Formula & Symmetry & System & Theory & Result \\
\hline
fluorite-type PtAl2 & Fm-3m & (111) surface, 6.8 Å film & DFT (PBEsol) & mean nearest-neighbour distance 2.498 Å; film thickness measured between the outermost atomic centers 4.576 Å; shortest nearest-neighbor distance 2.491 Å \\
orthorhombic CaCl2 & Pnnm & (010) surface, 9.6 Å film & r2SCAN meta-GGA & mean nearest-neighbour distance 2.696 Å; film thickness measured between the outermost atomic centers 8.953 Å; shortest nearest-neighbor distance 2.658 Å \\
(11$\bar{2}$0) MoRu surface & No. 187 & t$_{film}$ = 6.8 Å & DFT (PBEsol) & mean nearest-neighbour distance 2.582 Å; film thickness measured between the outermost atomic centers 5.284 Å; shortest nearest-neighbor distance 2.556 Å \\
(11$\bar{2}$0) CoScSeTe surface & No. 156 & t$_{film}$ = 7.4 Å & DFT-LDA & mean nearest-neighbour distance 2.415 Å; film thickness measured between the outermost atomic centers 6.532 Å; shortest nearest-neighbor distance 2.264 Å \\
In3GaTeSe3 & Cm & sheet, 1 layer & PBE+D3(BJ) & mean nearest-neighbour distance 2.623 Å; out-of-plane distance between the outermost atoms 5.535 Å; unit cell dimension a 4.023 Å; b 6.965 Å \\
ZrN & P63/mmc & (10-10) surface, 8.2 Å film & DFT (PBEsol) & mean nearest-neighbour distance 2.219 Å; film thickness measured between the outermost atomic centers 6.858 Å; shortest nearest-neighbor distance 2.185 Å \\
PdNiGeSi & Pmn21 & (100) surface, 6.9 Å film & DFT (PBEsol) & mean nearest-neighbour distance 2.319 Å; film thickness measured between the outermost atomic centers 5.212 Å; shortest nearest-neighbor distance 2.259 Å \\
orthorhombic Hf1 Nb1 O4(100) surface & Pmmn & 3.6 Å thick film & DFT (PBE) & mean nearest-neighbour distance 1.982 Å; film thickness measured between the outermost atomic centers 2.068 Å; shortest nearest-neighbor distance 1.953 Å \\
(001) anatase-type O$_2$Zr surface & - & t$_{film}$ = 8.0 Å & DFT (PBEsol) & mean nearest-neighbour distance 2.066 Å; film thickness measured between the outermost atomic centers 6.321 Å; shortest nearest-neighbor distance 2.060 Å \\
(11$\bar{2}$0) BaSi$_2$ surface & No. 191 & t$_{film}$ = 8.2 Å & DFT (PBEsol) & mean nearest-neighbour distance 2.720 Å; film thickness measured between the outermost atomic centers 6.701 Å; shortest nearest-neighbor distance 2.361 Å \\
YTlBr4 & Cmmm & (010) surface, 5.2 Å film & DFT (PBEsol) & mean nearest-neighbour distance 2.844 Å; film thickness measured between the outermost atomic centers 3.718 Å; shortest nearest-neighbor distance 2.761 Å \\
(100) tetragonal HfO$_3$Sr surface & - & t$_{film}$ = 8.6 Å & DFT (PBEsol) & mean nearest-neighbour distance 2.107 Å; film thickness measured between the outermost atomic centers 7.620 Å; shortest nearest-neighbor distance 1.930 Å \\